{"formula": "ThSiTe", "sg": "I4/mmm, #139", "xc": "r²SCAN", "difference in %R between polarizations (λ = 555 nm) [points]": 8}
{"formula": "Pd2InAl", "sg": "Fm-3m", "xc": "r²SCAN", "difference in %R between polarizations (λ = 555 nm) [points]": 0}